At the r2SCAN on r2SCAN+rVV10 geometries level, one CO molecule in amorphous SiO2 (at one cell's bottleneck, in a ring of 7 Si and 7 O atoms, centred 2.22 Å from the nearest atom of the undisturbed glass, closest contact O to O 2.55 Å) (remark: not checked against measurements; a learned potential made the glass) shows an energy barrier for permeation from the gas phase to the highest saddle point on the most favourable path through the glass of 0.91 eV and an Ea for diffusion (highest transition state on the easiest route through the glass vs. the most stable site) of 0.94 eV.